First-principles data

According to spin-polarised G0W0 from HSE06 (with r2SCAN+U's spin-orbit coupling added), jacobsite (manganese ferrite) (start: HSE06) has a HSE06+G0W0 band gap with spin-orbit coupling of 2.37 eV, a CBM spin splitting (G0W0+SOC, HSE06 starting point) of 2.06 eV and an onset of unoccupied d states measured from EC (G0W0+SOC, HSE06 starting point) of 0.00 eV.

At the r2SCAN+rVV10 level, the (100) surface of N6SO2 in C2/c shows a valence band maximum below the vacuum level of 8.01 eV.

At the DFT (r2SCAN) level, ZrCo3B2 in P6/mmm shows a magnetic moment of 0.02 Bohr magnetons per atom.

According to r2SCAN+rVV10 with the RPA's correction, a neutral Se vacancy in In2SeS in P3m1 has a RPA-corrected E_f(V_Se) of 2.59 eV.

According to DFT (r2SCAN), FeRu (110) in Pm-3m has a vacuum work function of 4.80 eV.

According to DFT (r2SCAN), kesterite Cu2BeSnS4 has a magnetic moment of 0.00 Bohr magnetons per atom.

According to DFT (r2SCAN), the (110) surface of ZrNi2B2 in I4/mmm (no spin) has a surface formation energy of 2.69 J m-2.

According to r2SCAN+rVV10, K3AlSe3 in P21/c has an enthalpy of formation of -1.39 eV per atom.

According to DFT (r2SCAN), the (10-1) surface of Sc3Sb2Se in C2/m has a vacuum work function of 3.69 eV.

According to DFT (r2SCAN), Y3Ge5 in Fdd2 (remark: with most of the surface rearranged) has an elongation of the equilibrium crystal shape of 1.03, a flatness of the equilibrium crystal habit of 1.02, a fractional area of the dominant set of symmetry-equivalent faces on the Wulff polyhedron of 28 %, a surface energy weighted by Wulff facet area fractions of 0.88 J m-2, an E_f of a 5 nm nanoparticle of -0.624 eV per atom and a sphericity of the Wulff shape of 0.94.

At the DFT (r2SCAN) level, La3Ni2Ga2 in Pbcm shows a bulk elastic modulus of 66 GPa.

According to hybrid DFT (HSE06), La3NdGa4O12 in Pm (remark: 4f moments left out) has a magnetic moment of 0.00 Bohr magnetons per atom.

At the DFT (r2SCAN) level, PrCu2Si2 in I4/mmm shows a volumetric mass density of 6.49 g/cm³, a decomposition energy (negative if stable) of -71 meV per atom and a total DOS at the Fermi energy of 0.24 per eV per atom.

At the r2SCAN0 level, IrSi7O16 in C2 (remark: the magnetic order is undecided) shows a magnetic moment of 0.12 Bohr magnetons per atom.

At the DFT (r2SCAN) level, W7TeO24 in P1 shows a theoretical bandgap of 2.24 eV.

According to hybrid DFT (HSE06), Cu2ZnSiTe3S in Cm has a theoretical bandgap of 1.20 eV.

According to DFT (r2SCAN), ZrFe3Ge2 (10-13) in P63/mmc has a surface formation energy of 1.74 J m-2.

According to derived from HSE06, and from the study of self-trapping (r2SCAN+rVV10, with the carrier's self-interaction removed), with any spin-orbit correction, TiGeO4 in Cmmm has a theoretical conduction band minimum relative to the small hole polaron level, with any spin-orbit correction to Eg of 2.09 eV.

At the r2SCAN+U+rVV10 level, the (110) surface of Ca6MoO8 in Fm-3m shows a surface formation energy of 0.98 J m-2.

According to hybrid DFT (HSE06), Ga2HfO5 in Cmcm has a theoretical bandgap of 5.21 eV.

At the r2SCAN, against HSE06's band edges level, a titanium atom occupying a molybdenum lattice site in Cu2MoO4 in Fddd shows a distance of the deepest charge transition level from the closer band edge of 1.14 eV.

According to PET-MAD, in a cluster expansion on structures that the potential relaxed and DFT didn't, BaCaBi in I4/mmm (pair: Ba Ca) has an order–disorder temperature TOD from a cluster expansion (CE) of ML-potential energies of 3140 K, an antisite concentration at 1000 K from a cluster expansion fitted to a machine-learned potential of 0.6 % and a chemical ordering energy from a cluster expansion fitted to a machine-learning potential of 119 meV per atom.

At the DFT (r2SCAN) level, La2AlGe2 in C2/c shows a volume per atom of 24.6 Å^3/atom.

At the r2SCAN+rVV10 level, KCuHfS3 (130) in Cmcm shows a surface formation energy of 0.58 J m-2.